Crystal; Space group; System; Method; Remark; Result
elementary step HCOOH* → COOH* + H* on the Ru(0001) surface precovered by 3.1 Me-amd nm⁻²; -; 1.59 nm² cell, Me-amd: N,N'-dimethylacetamidinate; harmonic transition-state theory on rev-vdW-DF2; "this method missed its lab check on clean surfaces' barriers; any barrier to entering the layer is left out"; log10 of the reaction probability per collision from the gas (300 °C, if the layer doesn't block it) -3.1
reaction Al(N(CH3)2)2(acac)* → Al(N(CH3)2)2* + acac* on Al/Cu-terminated θ-CuAl2(101); -; acac: acetylacetonate; RPBE//rev-vdW-DF2; this method puts whole depositions too far uphill; reaction energy (each species adsorbed separately) 0.44 eV
gas-phase ligand exchange In(CH3)3 + Si(CH3)3(N(CH3)2) → In(N(CH3)2)(CH3)2 + Si(CH3)4; -; -; PW6B95-D3(BJ)//ωB97X-D3(BJ); not checked against measurements; reaction enthalpy at 298 K 10.6 kJ/mol
alpha-Al2O3; R-3c; Pt on Al's site, net spin 2 μB at charge -1 and 1 μB at charge -2; r2SCAN; "one charge is never the lowest (negative U); such energies were too low in their lab check"; "vertical photoionization energy (electron release from charge -2) 4.23 eV; vertical emission energy if radiative (hole capture at charge -2) 2.92 eV; vertical photoionization energy (hole release from charge -1) 7.11 eV"
SiGe (F-43m) with Mg on 3.12% of the Si sites (7.3×10²⁰ cm⁻³); -; ordered alloy, periodic array of neutral dopants, at the undoped r2SCAN lattice, no spin-orbit coupling; TASK on r2SCAN geometries; the same calculation in HSE06 missed its lab check; calculated change in the band gap on doping (between the host-like band edges) -0.207 eV
zirconium nitride; Fm-3m, no. 225; relaxed [100] tensile loading at a fixed hydrostatic pressure of 4 GPa, with the pressurized crystal as the stress and strain reference; r2SCAN; -; stiffness of the softest long-wavelength acoustic wave (at 7.5% tensile strain) 95.5 GPa
gallium zinc oxide (amorphous, 1 Ga per 1 Zn); -; "O atom (bonded to 1 Ga and 2 Zn; 3.81 Å from the defect) at an O vacancy holding one H (charge +1; as H on metal; the missing O was bonded to 2 Ga and 1 Zn; nearest metals Ga at 1.5 Å, Ga at 2.1 Å, Zn at 2.3 Å, Ga at 3.3 Å and Ga at 3.4 Å)"; r2SCAN; "such values missed their lab check; a learned potential made the glass"; "quadrupole coupling C_Q of ¹⁷O 4.84 MHz; field-gradient asymmetry η 0.36"
monoclinic HfO2(-111):S (3.1 S per nm² in place of O, initially bare); -; recoil ejection of HfS from the surface, E_kick = 17.27 eV away from the surface along its normal, on HfS as a whole incl. bridging ligands, single run, 4 Hf-O, 1 Hf-S and 1 S-Hf anchoring bonds, Hf 1.48 Å below the topmost atom, 1.31 nm² cell, 0 K, fragment tracked as kicked atoms with attached ligands, dissociated ones removed; r2SCAN molecular dynamics; may be off, as the trajectory didn't conserve energy well; "kinetic energy of the departing fragment along the normal (at 14.43 fs) 15.18 eV; kinetic energy of the departing fragment along the normal (at 29.12 fs) 12.31 eV; kinetic energy of the departing fragment along the normal (at 42.4 fs) 10.20 eV; kinetic energy of the departing fragment along the normal (at 60.1 fs) 7.80 eV; kinetic energy of the departing fragment along the normal (at 80.83 fs) 5.42 eV; kinetic energy of the departing fragment along the normal (at 107.83 fs) 3.13 eV"
Ga2O3 glass; -; reaction Ga-O + H2 → Ga-H + H-O of one molecule with one Ga-O bond, activated complex for one scissile bond (1.79 Å, chosen for a low TS), attacked Ga center bound to 4 O, leaving-group O to 2 Ga at 103° to the scissile bond; r2SCAN+rVV10; "a learned potential made the glass; other bonds change too; reducing the cations instead may be far more favourable"; "imaginary wavenumber with the rest of the glass held still 445 cm-1; distance from the attacked Ga to the leaving O 2.80 Å; distance from the attacked Ga to the molecule's attacking H 1.88 Å; distance from the molecule's attacking H to the transferred H 0.85 Å; distance from the leaving O to the transferred H 1.52 Å"
hydroxylated monoclinic ZrO2(-111), with 4.5 bridging OH per nm²; -; "surface O atom (bonded to 3 Zr, and to Zr of the adsorbate; 1.9 Å below the adsorbate-free surface's top heavy atom) beside the adsorbed product of the step O-H* + (O)2Zr(NMe2)2* → (O)3Zr(NMe2)* + HNMe2 (earlier: Zr(NMe2)4 binds at O-H and loses NMe2 as HNMe2, then the grafted group loses NMe2 as HNMe2 to another O-H), coverage 0.75 per nm²"; r2SCAN ΔSCF on r2SCAN+rVV10 geometries; "its lab check passed, but had no case like this; the product may have lower forms"; "core-level O 1s binding energy (from the vacuum level of the adsorbate-free surface, calibrated to one measured line) 534.10 eV; core-level O 1s binding-energy shift (relative to the substrate's own line) -0.56 eV; initial-state part of the O 1s shift (relative to the substrate's own line) -0.50 eV; final-state (screening) part of the O 1s shift (relative to the substrate's own line) -0.06 eV"
Zn2SnO4 (P4122) with Ta at 3.1×10²¹ cm⁻³ on 12.5% of Zn sites; -; dopants: neutral and periodic, site neighbors: 6 O, lattice: undoped r2SCAN, site symmetry: 1, SOC: off; TASK on r2SCAN geometries; "not checked against measurements; its carriers are neither clearly free nor bound"; "calculated mean energy of the second-lowest majority-spin impurity band in the gap (above the valence band edge) 2.01 eV; calculated bottom of the second-lowest majority-spin impurity band in the gap (above the valence band edge) 1.36 eV; calculated top of the second-lowest majority-spin impurity band in the gap (above the valence band edge) 2.35 eV; filling of the second-lowest majority-spin impurity band in the gap 100 %; share on Ta of the second-lowest majority-spin impurity band in the gap 9 %; share on Ta's neighbors of the second-lowest majority-spin impurity band in the gap 42 %"
abstraction AlCl3(g) + GeH3(g) → AlCl2(g) + GeH3Cl(g); -; -; transition-state theory with Eckart tunneling on ωB97M-V//ωB97X-D3(BJ); -; "log10 of the reaction probability per collision (100 °C, high-pressure limit) -15.3; log10 of the reaction probability per collision (200 °C, high-pressure limit) -12.7; log10 of the reaction probability per collision (300 °C, high-pressure limit) -11.1; log10 of the reaction probability per collision (400 °C, high-pressure limit) -9.9"
gaseous SiHMe3; -; name: trimethylsilane; binary-encounter-Bethe (BEB) theory on G0W0 levels//ωB97X-D3(BJ); not checked against measurements; "electron-impact ionization rate coefficient (Maxwellian electrons, kT = 2 eV) 2.3e-16 m³/s; electron-impact ionization rate coefficient (Maxwellian electrons, kT = 3 eV) 2.3e-15 m³/s; electron-impact ionization rate coefficient (Maxwellian electrons, kT = 5 eV) 1.7e-14 m³/s; electron-impact ionization rate coefficient (Maxwellian electrons, kT = 10 eV) 9.4e-14 m³/s"
wurtzite AlN; P63mc; Sc on Al's site next to a vacancy of N, charge -1, spin 1, about Cs symmetry, nucleus: Al with 4 N at 1.89 to 1.90 Å, 4.84 Å from the atom with the most spin; r2SCAN on HSE06 geometries; the isotropic part lacks core polarization; "isotropic ²⁷Al hyperfine coupling a 8.46 MHz; axial ²⁷Al hyperfine coupling b (A∥ = a + 2b) 0.74 MHz"
indium zinc oxide (amorphous, 1 In per 3 Zn); -; "Zn atom (bonded to 4 O; to 5 O without the defect; 2.05 Å from the defect) at an O vacancy (charge +2; the missing O was bonded to 4 Zn; nearest metals Zn at 1.9 Å, Zn at 2.1 Å, Zn at 2.4 Å, Zn at 2.9 Å and Zn at 2.9 Å)"; LAK on r2SCAN geometries; "such values missed their lab check; a learned potential made the glass"; quadrupole coupling C_Q of ⁶⁷Zn -20.3 MHz
indium gallium oxide (amorphous, 1 In per 1 Ga); -; "In atom (bonded to 5 O; 3.40 Å from the defect) at an O vacancy (charge 0; the missing O was bonded to 2 In and 2 Ga; nearest metals In at 2.0 Å, Ga at 2.0 Å, Ga at 2.4 Å, In at 2.9 Å and In at 3.4 Å)"; r2SCAN; "such values missed their lab check, which had only other elements; a learned potential made the glass"; "quadrupole coupling C_Q of ¹¹⁵In -106 MHz; field-gradient asymmetry η 0.86"
a-InGaZnO (In:Ga:Zn = 1:1:2); -; "O atom (bonded to 1 In, 1 Ga and 2 Zn; 2.54 Å from the defect) at interstitial H (charge -1; as a hydroxyl; nearest metals Zn at 2.4 Å, In at 2.6 Å, In at 2.7 Å, Ga at 2.9 Å and Zn at 2.9 Å)"; HSE06 on r2SCAN geometries; "such values missed their lab check; a learned potential made the glass; it may ionize in a larger cell; metals trap two of the electrons, and in HSE06 such forms are almost never as stable as charge +1; includes a lasting rearrangement of the glass"; quadrupole coupling C_Q of ¹⁷O 2.66 MHz
added nitrogen atom in amorphous W64B20N16; -; average of cells, highest saddle of the minimax percolating path; r2SCAN; a learned potential made the glass; "distance from N to the nearest host atom 1.62 Å; coordination number of N 3.7"
gaseous Mg(OEt)2; -; name: diethoxomagnesium; G0W0@ωB97X-D3(BJ)//ωB97X-D3(BJ); -; binding energy of occupied level 1 (counted from the highest, with levels of like energy grouped) 9.8 eV
CH3CH2OH(ads) → CH3CH2O(ads) + H(ads) on Ir(111) at a CO precoverage of 7.8 nm⁻²; -; periodic surface cell of 1.03 square nanometres; harmonic transition-state theory on RPBE//rev-vdW-DF2; "the layer rearranges into a higher form than its reference, and a lower one may exist; any barrier to entering the layer is left out"; log10 of the reaction probability per collision from the gas (300 °C, if the layer doesn't block it) -17.6
palladium monosilicide; Pnma, no. 62; structure type MnP, lattice parameters b < a < c, [010] tensile test under uniaxial stress conditions; r2SCAN; past the first instability in r2SCAN; "shortest Si-Si distance (among the unstrained crystal's neighbours, at the highest stress) 3.04 Å; longest Si-Si distance (among the unstrained crystal's neighbours, at the highest stress) 3.04 Å; shortest Pd-Si distance (among the unstrained crystal's neighbours, at the highest stress) 2.45 Å; longest Pd-Si distance (among the unstrained crystal's neighbours, at the highest stress) 2.76 Å; shortest Pd-Pd distance (among the unstrained crystal's neighbours, at the highest stress) 2.77 Å; longest Pd-Pd distance (among the unstrained crystal's neighbours, at the highest stress) 2.94 Å"
anatase TiO2 co-doped with 2 Y and 1 Mo on Ti sites per 16 formula units; -; minimum-energy configuration among those examined, at zero applied stress; r2SCAN+rVV10; "this method missed its lab check; the rutile cell is partly reconstructed; the rutile cell can't hold a distortion that may lower it; these methods wrongly put other TiO2 phases below rutile"; energy relative to the rutile phase 11.8 meV per formula unit
pristine TiN (100) facet; -; "I atom (in I3Si; bonded to Si) of reacted SiI4 (split into I3Si (on Ti) and I (on Ti)), at a coverage of 0.86/nm²"; r2SCAN ΔSCF on r2SCAN+rVV10 geometries; "not checked against measurements; other products may be lower; a charge-transfer final state, so the main line may lie higher"; "core-level I 3d5/2 binding-energy shift (relative to I bonded to Si in gaseous SiI4, after adding the adsorbate-free surface's work function) -3.61 eV; final-state (screening) part of the I 3d5/2 shift (relative to I bonded to Si in gaseous SiI4, after adding the adsorbate-free surface's work function) -1.77 eV"
4H-silicon carbide; P6_3mc, no. 186; (V_C–Mg_Si) defect complex, 4H polytype, charge 0, on the C site with 4 Si at 1.88 to 1.90 Å and the Si site with 4 C at 1.88 to 1.89 Å, atom: Mg with 3 C at 2.08 to 2.10 Å, part of the defect; HSE06 ΔSCF on r2SCAN geometries; "such values missed their lab check, which had only other elements; the frozen core may make Mg's shifts 10 to 20% too large"; core-level Mg 2p binding-energy shift (relative to Mg on Si's site at charge -2) 1.70 eV
cleavage of adsorbed Si2H6 into 2 surface-bound SiH3 fragments on the Si-terminated (210) facet of HfSi (unit cell with b < c < a); -; -; harmonic transition-state theory on r2SCAN+rVV10//rev-vdW-DF2; "the same calculation in rev-vdW-DF2 missed its lab check on barriers; an adsorbate has partly split"; "log10 of the forward rate constant in s⁻¹ (200 °C) 6.1; log10 of the forward rate constant in s⁻¹ (300 °C) 7.4; log10 of the forward rate constant in s⁻¹ (400 °C) 8.2"
Si28B6P4O75 glass (a borophosphosilicate with Si, B and P in the atomic proportions 14:3:2); -; reaction P-O + HCl → P-Cl + H-O of one molecule with one P-O bond, attack on P in one PO4 unit, breaking a representative 1.56 Å bond to the O that bridges 1 P and 1 Si at 138°; rev-vdW-DF2 on r2SCAN+rVV10 geometries; "not checked against measurements; the glass is a bond-switching model"; energy of the molecule beside the bond before it reacts (relative to the free gas and the empty glass) -0.41 eV
antipolar orthorhombic (Pbca) ZrO2 with Ce on 6.25% of the cation sites; -; clamped to the polar phase's (001) plane at +3% biaxial strain, in its own lowest orientation, one quasi-random Zr30Ce2O64 cell; r2SCAN+rVV10; not checked against measurements; energy relative to the polar Pca21 film -16.3 meV per formula unit
amorphous Al3O3N; -; reaction Al-N + H2 → Al-H + H-N of one molecule with one Al-N bond, at one 1.92 Å bond picked for a low transition state, with the attacked Al bonded to 1 O and 3 N, and the leaving N to 4 Al at angles of 101°, 106° and 133° to the bond, in the product; r2SCAN+rVV10; "a learned potential made the glass; other bonds change too"; "distance from the attacked Al to the leaving N 3.20 Å; distance from the attacked Al to the molecule's attacking H 1.66 Å; distance from the molecule's attacking H to the transferred H 3.27 Å; distance from the leaving N to the transferred H 1.03 Å"
aq. H2O2 oxidation of Al(OH)2(H2O)-PH2 (Al-P bond, AlP cluster model); -; 3 additional explicit waters, etchant concentration 1 mol L⁻¹, via a stepwise oxidation mechanism, not the lowest route located; LC-ωPBE-D3(BJ)/SMD//B3LYP-D4; "this method missed its lab check; the metal has fewer neighbors than in many solids, so may react far more easily than its film; the metal may hold too few waters; ωB97M-V's barriers on metals are below measured ones"; Gibbs energy barrier at 25 °C (largest rise from the reactants or any minimum reached first) 95.8 kJ/mol
a-InGaZnO (In:Ga:Zn = 2:3:1); -; "O atom (bonded to 1 In and 2 Ga; 2.72 Å from the defect) at an O vacancy holding two H (charge +2; as one H on metal and a hydroxyl; the missing O was bonded to 2 In and 2 Ga; nearest metals Ga at 1.9 Å, Ga at 2.4 Å, In at 2.5 Å, In at 3.0 Å and In at 3.4 Å)"; r2SCAN; "such values missed their lab check; a learned potential made the glass"; "quadrupole coupling C_Q of ¹⁷O 4.80 MHz; field-gradient asymmetry η 0.46"
gaseous CoCp(PMe3); -; name: (cyclopentadienyl)(trimethylphosphine)cobalt; PBE0-D3(BJ)//ωB97X-D3(BJ); "not checked against measurements; more diffuse functions might bind the anion more; the ion is at best metastable; a dipole-bound anion wouldn't show in this basis"; adiabatic electron affinity -0.25 eV
the intermediate in the aqueous cleavage of the Si-N bond of Si(OH)3-NHSiH3 (a cluster model of silicon nitride) by HF; -; "4 further explicit waters, etchant at 1 mol/L, associative path; at this point: adduct"; ωB97M-V/SMD//B3LYP-D4; -; "Si-N Wiberg bond order (bond to the leaving group) 0.41; intrinsic atomic orbital charge on the central Si 1.90 e; intrinsic atomic orbital charge on the leaving N -0.95 e; Si-F Wiberg bond order (new bond) 0.52"